r2SCAN gives tetragonal Ti₂V₅Al (#123) an atomic volume of 15.2 A^3/atom.
r2SCAN+U gives monoclinic BaNi₂TiO₆ (#8) an atomic volume of 11.6 A^3/atom.
r2SCAN+rVV10 predicts that monoclinic Cu₃SnO₄ (#12) has an atomic volume of 12.4 A^3/atom.
a test of r2SCAN's magnetic order (no splitting calculated) gives tetragonal SrBiMn₂ScO₃ (#107) (remark: not an altermagnet) a HSE06 mean altermagnetic band splitting of 0.000 eV.
r2SCAN predicts that cubic bismuth oxide (#199) has a calculated E_gap of 2.56 eV. Experimentally, Bi2O3 (β) has a band gap of 2.75 eV (powder, particles about 150 nm).
r2SCAN+rVV10 predicts that monoclinic CmPS₃ (#14) has an atomic volume of 20.9 A^3/atom.
r2SCAN+U predicts that Ni3IrO5 (Pmn21) has a total magnetic moment per atom of 0.00 Bohr magnetons per atom.
r2SCAN+U gives monoclinic TiGeMoO₆ (#7) a mass density of 5.54 g/cm^3 and an energy above the convex hull of competing phases of 33 meV per atom.
r2SCAN+rVV10 gives Cu5TeS4 (I-4) a total magnetic moment per atom of 0.00 Bohr magnetons per atom.
r2SCAN predicts that tetragonal Nb₂Cu₂B (#83) has a calculated E_gap of 0.00 eV.
PBEsol predicts that orthorhombic FeBeB₂ (#38) has a bulk modulus K of 254 GPa.
r2SCAN predicts that the (100) surface of Zn2Co3ReAsS7 (P-43m) (no spin) (remark: may be polar) has a surface energy per unit area of 0.93 J m⁻².
revTPSS gives cubic YFeCo₄ (#216) a ΔEf of 0.00 eV/atom.
r2SCAN+rVV10 predicts that orthorhombic V₂Au₃P₃ (#59) (remark: the magnetic order is undecided) has a total magnetic moment per atom of 0.12 Bohr magnetons per atom.
r2SCAN+rVV10 gives orthorhombic CuMgAlTe₃ (#20) a ΔEf of -0.59 eV/atom.
r2SCAN predicts that VWCr2 (P-3m1) has an atomic volume of 13.9 A^3/atom.
r2SCAN predicts that an orthorhombic K₂NiAs₂(350) slab (#63) (spin polarisation off) (remark: perhaps lowered by a distortion) has a surface energy per unit area of 0.44 J m⁻².
r2SCAN gives orthorhombic Ag₂Mg₂SiO₅ (#40) a ΔEf of -2.17 eV/atom.
r2SCAN+D4 predicts that 1T'''-molybdenum disulfide has a mass density of 4.77 g/cm^3 and an energy above the convex hull of competing phases of 195 meV per atom. Measurements on MoS2 (molybdenite, P63/mmc) find a density of 5.05 g/cm³.
r2SCAN+DMFT at 600 K with a fixed double counting gives orthorhombic Mn₂Co₅Sn (#38) (double counting: fixed, kelvin: 600) a relative DMFT spectral weight of the magnetic ions at the poorer gap edge (taken as 0 for no gap or a gap set by a wide band) of 0.00 %.
HSE06 predicts that rhombohedral Lu₂Sc₇N₉ (#148) has an atomic volume of 11.8 A^3/atom.
r2SCAN predicts that monoclinic Ca₅Bi₆NiO₁₂Cl₆ (#6) has a shear elastic modulus of 20 GPa and a modulus of elasticity of 50 GPa.
r2SCAN+U+rVV10 gives MoBr4Cl (P-1) a maximum on-site magnetic moment of 0.97 Bohr magnetons, a Js of 0.07 T and an energy by which FM order is favored over the best competing order of 1 meV per magnetic atom.
r2SCAN gives the (112) surface of Mn4Rh3Pt (I4/mmm) a work function of 4.29 eV.